DFT results

formula & space group & case & method & remark & result \\
\hline
clean (001) surface of GaAs in the β2(2×4) structure & - & reaction AsH2C(CH3)3(g) → AsHC(CH3)3* + H* (dissociative adsorption; AsHC(CH3)3 goes to the Ga atom and H to the As atom) at a threefold atom at the trench's edge and the dimer atom that it bears (bare Ga and bare As), 2.55 nm² cell & rev-vdW-DF2//r2SCAN+rVV10 & r2SCAN+rVV10 missed its lab check on barriers & activation barrier (from the adsorbed state) 1.02 eV; transition-state energy (relative to the separated reactants) 0.08 eV; reverse barrier 0.78 eV \\
silanol-terminated SiO$_2$ (α-cristobalite, (101) face) with 4.9 single ≡Si–OH sites per nm² & - & surface O atom (bonded to H and Si, and to Ga of the adsorbate; donating an H bond to O; 0.1 Å below the adsorbate-free surface's top heavy atom) beside the adsorbed product of the step O-H* + GaEt3 → O-GaEt2* + C2H6, coverage 0.61 per nm² & r2SCAN on r2SCAN+rVV10 geometries & the product may have lower forms & Bader charge of O (ground state) -1.47 e; Bader charge of O (with the core hole, counting its charge) -0.89 e \\
oxygen-vacancy–sulfur complex near the interface of an amorphous HfO$_2$ film on amorphous InGa$_3$Zn$_2$O$_8$ & - & 0.7 Å into the amorphous InGa3Zn2O8 from interface 1 & r2SCAN meta-GGA & one site in one model; a nearby site is lower; a lower state of another sort isn't counted; a lower structure may be missing; includes a wider rearrangement of the stack; not checked against measurements & binding energy (positive if bound) relative to a free S atom (charge +2 before and after) 2.92 eV; binding energy (positive if bound) relative to a free S atom (Fermi level at the VBM of amorphous InGa3Zn2O8) 5.84 eV; binding energy (positive if bound) relative to a free S atom (Fermi level at mid-gap of amorphous InGa3Zn2O8) 4.13 eV; binding energy (positive if bound) relative to a free S atom (Fermi level at the CBM of amorphous InGa3Zn2O8) 3.48 eV \\
c-Si (Fd-3m) at a substitutional N doping level of 7.7×10²⁰ cm⁻³ (atomic fraction 1.56%) & - & periodic array of neutral dopants, at the undoped r2SCAN lattice, site symmetry 3m, no spin-orbit coupling & LAK on r2SCAN geometries & not checked against measurements; another form is close in energy, and other methods may prefer it & magnetic moment per dopant 1 μB; magnetic moment on N 0.06 μB; magnetic moment on N's neighbors 0.25 μB \\
stack of SiO2 on 4H-SiC(1-100) & - & interface 2 & HISS & one small model of the interface; the same calculation in HSE06 missed its lab check & valence band offset (VBM of 4H-SiC less that of amorphous SiO2) 2.81 eV; conduction band offset (CBM of amorphous SiO2 less that of 4H-SiC) 2.06 eV \\
amorphous In-Ga-Zn oxide (In:Ga:Zn = 3:1:2) & - & O atom (bonded to 3 In and 1 Zn at 1.95 to 2.31 Å), defect-free, quenched sample 5 & HSE06 on r2SCAN geometries & such values missed their lab check; a learned potential made the glass & quadrupole coupling C_Q of ¹⁷O 2.35 MHz \\
gaseous Mg(EtCp)⁺ & - & singlet, cation of: (ethylcyclopentadienyl)magnesium & ωB97X-D3(BJ) & - & zero-point energy 3.846 eV \\
bare AlN(10$\bar{1}$0) surface & - & surface Al atom (bonded to 3 N, and to F of the adsorbate; 0.1 Å above the adsorbate-free surface's top heavy atom; Al-N 1.88 to 1.95 Å, Al-adsorbate F 1.66 Å; one of 2 alike) beside reacted WF6 (split into F4W (on Al and N) and 2 × F (on Al)), coverage 1.08 per nm² & HSE06 ΔSCF on r2SCAN+rVV10 geometries & its lab check passed, but had no case like this; its calibration, in a metal, may not carry over; other products may be lower & core-level Al 2p3/2 binding energy (from the vacuum level of the adsorbate-free surface, calibrated to one measured line) 78.03 eV \\
wurtzite AlN co-doped with Mg (8.33% of cation sites) and Zr (8.33% of cation sites) & - & stress-free, one quasi-random Al40Mg4Zr4N48 cell, uniform polarization reversal through the layered hexagonal structure & DFT-LDA & the same calculation in r2SCAN+rVV10 missed its lab check; real films switch at far lower fields & intrinsic coercive field from the path's steepest slope (forward) 18.3 MV/cm; intrinsic coercive field from the path's steepest slope (backward) 17.4 MV/cm \\
bare TiN(100) surface & - & reaction Mo(NtBu)2(NMe2)2 → Mo(NtBu)2(NMe2)* + NMe2* (Mo(NtBu)2(NMe2)2 = bis(tert-butylimido)bis(dimethylamido)molybdenum) at a full inhibitor layer of ethanol (bound by EtOH → C2H5O* + ½ H2; 6.7 per nm²), less one molecule per cell,, 1.78 nm² cell, gas at 10 Pa & transition-state theory on r2SCAN+rVV10 & not checked against measurements; with estimated vibrations & Arrhenius activation energy of the reaction from the adsorbed state (250 °C) 1.75 eV; log10 of the prefactor of the reaction from the adsorbed state in s⁻¹ (250 °C) 8.6; log10 of the rate constant of the reaction from the adsorbed state in s⁻¹ (250 °C) -8.3; log10 of the forward rate per site in s⁻¹, ignoring the reverse reaction (250 °C) -18.1 \\
clean α-Al$_2$O$_3$(0001) surface & - & O atom (bonded to C, and to Al of the surface) of intact adsorbed acetone, coverage 0.73 per nm² & r2SCAN ΔSCF on r2SCAN+rVV10 geometries & - & initial-state part of the O 1s shift (relative to the substrate's own line) 3.18 eV \\
gas-phase ligand exchange between In(CH$_3$)$_3$ and BH$_3$ to form InH(CH$_3$)$_2$ and BH$_2$CH$_3$ & - & - & ωB97X-D3(BJ) & - & In-C distance (reacting bond in the first reactant) 2.15 Å; In-C Mayer bond order (reacting bond in the first reactant) 1.03; Hirshfeld charge on the In in the first reactant 0.60 e; B-H distance (reacting bond in the second reactant) 1.20 Å; B-H Mayer bond order (reacting bond in the second reactant) 0.98; Hirshfeld charge on the B in the second reactant 0.18 e \\
isolated neutral Cu–As diatomic system & - & lowest electronic state found, relative to the separate atoms & scalar-relativistic LDA & not checked against measurements & interaction energy (0.25 Å apart) 9776.7 eV; interaction energy (0.3 Å apart) 6433.2 eV; interaction energy (0.35 Å apart) 4280.6 eV; interaction energy (0.4 Å apart) 2905.3 eV; interaction energy (0.45 Å apart) 2051.3 eV; interaction energy (0.5 Å apart) 1496.4 eV \\
InGaZnO$_4$ (amorphous, quench rate = 270 K/ps) & - & O atom (neighbours Ga at 1.89 Å (which has 4 O), Ga at 1.97 Å (4 O), In at 2.16 Å (4 O); 2.27 Å from the defect) at an O vacancy (charge +2; the missing O was bonded to 2 In and 1 Ga; nearest metals Ga at 2.1 Å, In at 2.4 Å, In at 2.8 Å, Ga at 3.5 Å and In at 3.8 Å) & LAK on r2SCAN geometries & such values missed their lab check; a learned potential made the glass; includes a lasting rearrangement of the glass & quadrupole coupling C_Q of ¹⁷O 3.28 MHz; field-gradient asymmetry η 0.62 \\
the reaction RuO(PhEt)* → Ru(PhEt)* + O* on Ru(10-11) & - & PhEt: ethylbenzene & optB88-vdW//rev-vdW-DF2 & the same calculation in rev-vdW-DF2 missed its lab check & activation barrier from the adsorbed reactant 0.21 eV \\
freestanding (001)-oriented monoclinic Hf$_{0.5}$Zr$_{0.5}$O$_2$ (P21/c) thin film with a thickness of 2 cation layers & - & Hf and Zr in alternate planes, bare & HSE06 on r2SCAN+rVV10 geometries & this method missed its lab check; it may have no barrier to the lower form; only metastable; the k-mesh can miss a band edge & ionisation energy (from the bulk band edge, face with the higher vacuum level) 8.10 eV; ionisation energy (from the bulk band edge, face with the lower vacuum level) 8.02 eV \\
amorphous phase of In-Ga-Zn-O with 2:3:1 cation stoichiometry & - & In atom (bonded to 6 O; to 5 O without the defect; 3.72 Å from the defect) at an O vacancy holding one H (charge -1; as H on metal; the missing O was bonded to 1 In and 2 Ga; nearest metals Ga at 1.6 Å, Ga at 2.2 Å, In at 2.5 Å, Ga at 2.7 Å and Ga at 3.5 Å) & r2SCAN meta-GGA & such values missed their lab check, which had only other elements; a learned potential made the glass; it may ionize in a larger cell; metals trap two of the electrons, and in HSE06 such forms are almost never as stable as charge +1 & quadrupole coupling C_Q of ¹¹⁵In -105 MHz; field-gradient asymmetry η 0.86 \\
intermediate local minimum on the potential energy surface of the gas-phase protolysis NbBr$_5$ + N$_2$H$_4$ → Nb(NH$_2$NH)Br$_4$ + HBr & - & singlet, whose only reacting bonds are the old H-N and the new Nb-N & PW6B95-D3(BJ)//ωB97X-D3(BJ) & not checked against measurements & enthalpy at 298 K relative to the separated reactants -35.5 kJ/mol \\
isolated neutral Ar–Sn diatomic system & - & lowest electronic state found, relative to the separate atoms & scalar-relativistic LDA & not checked against measurements & interaction energy (0.25 Å apart) 9371.9 eV; interaction energy (0.3 Å apart) 6252.9 eV; interaction energy (0.35 Å apart) 4232.5 eV; interaction energy (0.4 Å apart) 2969.7 eV; interaction energy (0.45 Å apart) 2155.5 eV; interaction energy (0.5 Å apart) 1609.1 eV \\
fourth transition state in the aqueous cleavage of the B-N bond of B(NH2)(OH)-NHB(NH2)2 (a cluster model of boron nitride) by HF2⁻ & - & 3 further explicit waters, etchant at 1 mol/L, associative path; at this point: B-N breaks & B3LYP-D4/C-PCM & - & B-N distance (bond to the leaving group) 2.263 Å; magnitude of the imaginary frequency 186 cm-1 \\
Ta & Im$\bar{3}$m & Ta-vacancy-assisted migration of Ta-site Sn, path: the lowest for long-range travel & DFT (PBEsol) & a rival form or path lies close; this method missed its lab check & migration volume (positive if pressure raises the barrier) 0.4 Å³; slope of the migration barrier with tensile biaxial strain in the (110) plane (minimum over orientations) -69 meV/%; slope of the migration barrier with tensile biaxial strain in the (110) plane (maximum over orientations) 43 meV/%; slope of the migration barrier with tensile strain under uniaxial stress along [100] (minimum over orientations) -13 meV/%; slope of the migration barrier with tensile strain under uniaxial stress along [100] (maximum over orientations) 5 meV/% \\
solid Pd(C8H8NO)2 (C8H8NO has SMILES CC([O-])=Cc1ccccn1) & - & molecular crystal, space group P21/c, 2 formula units per primitive cell & PBE0-D4//rev-vdW-DF2 & the same calculation in rev-vdW-DF2 missed its lab check on differences between like compounds; melting and decomposition are ignored; this method overstates metal-organics' vapor pressures, on average over tenfold & log10 of the vapor pressure in Pa (25 °C) -6.5; log10 of the vapor pressure in Pa (150 °C) 0.7; log10 of the vapor pressure in Pa (200 °C) 2.5; log10 of the vapor pressure in Pa (250 °C) 4.0; sublimation temperature at a vapor pressure of 1 Torr 461 K \\
clean CoSi$_2$(111) with the surface stacking sequence Si/Co/Si & - & O atom (bonded to 2 Si of the surface; one of 2 alike) of reacted O2 (split into 2 × O (on Si)), coverage 0.91 per nm² & r2SCAN+rVV10 & other products may be lower & shortest bond length O-Si (to the surface) 1.67 Å; longest bond length O-Si (to the surface) 1.68 Å; height above the adsorbate-free surface's top heavy atom -0.3 Å \\
gas-phase H$_2$O activation by Ru(CO)$_3$ through oxidative addition to yield RuH(OH)(CO)$_3$ & - & - & transition-state theory with Eckart tunneling on CCSD(T)//ωB97X-D3(BJ) & the same calculation in ωB97M-V missed its lab check on rates; overstated, as the saddle lies below the reactants; may be far slower at low pressure; its basis overbinds saddles with such heavy atoms, so the barrier is probably too low & log10 of the rate constant in cm³ molecule⁻¹ s⁻¹ (100 °C, high-pressure limit) -12.5; log10 of the rate constant in cm³ molecule⁻¹ s⁻¹ (200 °C, high-pressure limit) -12.7; log10 of the rate constant in cm³ molecule⁻¹ s⁻¹ (300 °C, high-pressure limit) -12.8; log10 of the rate constant in cm³ molecule⁻¹ s⁻¹ (400 °C, high-pressure limit) -12.8 \\
the gas-phase reaction GeBr4 + H2S → GeBr3(SH) + HBr & - & - & transition-state theory on PBE0-D3(BJ) & not checked against measurements; the barrier from the reactants' complex may be much higher & log10 of the rate per molecule in s⁻¹ under 100 Pa of the co-reactant (200 °C) -9.3; log10 of the rate per molecule in s⁻¹ under 100 Pa of the co-reactant (300 °C) -7.1; log10 of the rate per molecule in s⁻¹ under 100 Pa of the co-reactant (400 °C) -5.5 \\
ScPd & Pm-3m & r2SCAN structure & r2SCAN + spin-orbit coupling & - & ballistic conductance per area (across the (001) plane) 0.835 ×10¹⁵ S/m²; ballistic conductance per area (across the (110) plane) 0.950 ×10¹⁵ S/m²; ballistic conductance per area (across the (111) plane) 1.01 ×10¹⁵ S/m² \\
dissociative ionization of gaseous LaI$_2$(OH) into LaI(OH) + I⁺ + 2 e⁻ by electron impact & - & - & r2SCAN-D4//ωB97X-D3(BJ) & not checked against measurements; includes a large, rough spin-orbit shift & thermochemical threshold energy at 0 K 14.27 eV \\
the gas-phase ion-pair formation e⁻ + GeH3(OSiMe3) → GeH2(OSiMe3)⁺ + H⁻ + e⁻ & - & - & ωB97M-V//ωB97X-D3(BJ) & not checked against measurements & thermochemical threshold energy at 0 K 9.72 eV \\
V_O in amorphous In-Ga-Zn-O (In:Ga:Zn = 4:1:1 at. ratio) & - & 174-atom sample no. 2 & r2SCAN meta-GGA & a learned potential made the glass; not checked against measurements; the RPA puts such levels lower in energy; corrected for the glass's own relaxation & transition level below conduction band (+2/0, between each charge's most stable site) -0.54 eV \\
the reaction SiOCH(CH3)2* → CH3CH(CH3)O* + Si* on Si-terminated C49-TiSi2(021) (axes a < c < b) & - & - & optB88-vdW//rev-vdW-DF2 & the same calculation in rev-vdW-DF2 missed its lab check & activation barrier from the adsorbed reactant 0.91 eV \\
rock salt AlN with Zr on 6.25% of the cation sites and compensating vacancies on 2.08% of the cation sites & - & stress-free, one quasi-random Al44Zr3N48 cell & r2SCAN+rVV10 & - & volume per cation site 17.06 Å³ \\
monoclinic HfO$_2$ & P2$_1$/c & complex formed by a substitutional Zr impurity at the Hf site and an O vacancy, charge 0, on the O site with 4 Hf at 2.14 to 2.25 Å, atom: Hf with 6 O at 2.05 to 2.21 Å, 2.1 Å from the defect & r2SCAN meta-GGA & the vacancy's electrons may be shared out unevenly & Bader charge of Hf (ground state) 2.38 e; change in the Bader charge of Hf (from the perfect crystal) -0.27 e \\